First-principles data

1. NO overlayer on Ru(10-15), 1.35 nm² cell: RPBE//rev-vdW-DF2 ΔE_ads per adsorbate (mean, 11.8 nm^-2, negative = exothermic) -1.95 eV, ΔE_ads per adsorbate (mean, 13.3 nm^-2, negative = exothermic) -1.75 eV, ΔE_ads per adsorbate (mean, 14.8 nm^-2, negative = exothermic) -1.57 eV, ΔE_ads per adsorbate (mean, 17.7 nm^-2, negative = exothermic) -1.06 eV
2. PF3 overlayer on Rh(211), 1.07 nm² cell: r2SCAN+rVV10//rev-vdW-DF2 (remark: the slab's lower magnetic state isn't used) ΔE_ads per adsorbate (mean, 0.9 nm^-2, negative = exothermic) -2.27 eV, ΔE_ads per adsorbate (mean, 1.9 nm^-2, negative = exothermic) -2.28 eV, ΔE_ads per adsorbate (mean, 2.8 nm^-2, negative = exothermic) -2.28 eV, ΔE_ads per adsorbate (mean, 3.7 nm^-2, negative = exothermic) -2.28 eV, ΔE_ads per adsorbate (mean, 4.7 nm^-2, negative = exothermic) -2.25 eV, ΔE_ads per adsorbate (mean, 5.6 nm^-2, negative = exothermic) -2.16 eV
3. CO overlayer on Mo(110), 1.12 nm² cell: optB88-vdW//rev-vdW-DF2 ΔE_ads per adsorbate (mean, 0.9 nm^-2, negative = exothermic) -1.89 eV, ΔE_ads per adsorbate (mean, 3.6 nm^-2, negative = exothermic) -1.97 eV, ΔE_ads per adsorbate (mean, 5.3 nm^-2, negative = exothermic) -1.88 eV, ΔE_ads per adsorbate (mean, 7.1 nm^-2, negative = exothermic) -1.84 eV, ΔE_ads per adsorbate (mean, 8.9 nm^-2, negative = exothermic) -1.80 eV, ΔE_ads per adsorbate (mean, 10.7 nm^-2, negative = exothermic) -1.78 eV